Calculated properties

[RPBE] isolated Ru adatom on Cu(100) with 25% W in the top layer (remark: not checked against measurements; a lower site may have been missed; the adatom is metastable, as it's lower once it enters or rearranges the surface; it may sink or react before it hops; the adatom is partly embedded, or the surface buckles under it; the added element's arrangement is assumed): minimum activation energy for surface diffusion by hopping = 0.508 eV, adatom–surface atom exchange barrier, Eex = 0.560 eV
[RPBE] isolated Mg adatom on the bare TaC(100) surface (remark: the same calculation in r2SCAN+rVV10 missed its lab check on barriers): minimum activation energy for surface diffusion by hopping = 0.187 eV
[HSE06//r2SCAN+rVV10] a single Ta adatom on monolayer h-BN under 1.5% of biaxial tension (remark: the same calculation in r2SCAN+rVV10 missed its lab check on barriers; functionals disagree on its spin): minimum activation energy for surface diffusion by hopping = 0.209 eV
[RPBE] isolated Cu adatom on Al(111) with 25% Ta in the top layer (remark: not checked against measurements; the adatom is metastable, as it's lower once it enters or rearranges the surface; the added element's arrangement is assumed): minimum activation energy for surface diffusion by hopping = 0.272 eV